open-framework Si (Si24) / DFT (r2SCAN) / shear modulus G: 60 GPa / E-modulus: 147 GPa; vs experiment: Si (Fd-3m): shear modulus 66.2 GPa, Young's modulus 165 GPa (single crystal, whisker)
Fe1 Ni3 (P63/mmc) / DFT (r2SCAN) / shear modulus G: 99 GPa / E-modulus: 256 GPa
Lu5Zr3Co16 (P-43m) / DFT (r2SCAN) / shear modulus G: 37 GPa / E-modulus: 101 GPa
Ga2 Mg3 O8 Si1 (P4332) / DFT (r2SCAN) / shear modulus G: 111 GPa / E-modulus: 281 GPa
Mg1 Te1 (R-3m) / r2SCAN+rVV10 / shear modulus G: 27 GPa / E-modulus: 68 GPa
Mo2 O8 W1 Zn2 (Cmc21) / DFT (r2SCAN) / shear modulus G: 75 GPa / E-modulus: 198 GPa
As2 In2 Mg1 S2 Se2 (P-3m1) / r2SCAN+rVV10 / shear modulus G: 18 GPa / E-modulus: 45 GPa
Li8Cr3Si6F6 (I4/mmm) / DFT (r2SCAN) / shear modulus G: 69 GPa / E-modulus: 167 GPa